Compound, Symmetry, Functional, Elastic constant C11 [GPa], Elastic constant C12 [GPa], Elastic constant C13 [GPa], Elastic constant C22 [GPa], Elastic constant C23 [GPa], Elastic constant C33 [GPa]
Ru2Ba5O10, "C2221, orthorhombic", DFT (r2SCAN), 120, 53.7, 61.0, 113, 60.2, 214